Computed values

We ran PBEsol on rhombohedral Ga2AlB2P5 (space group No. 160) and found that its formation energy is -0.22 eV per atom.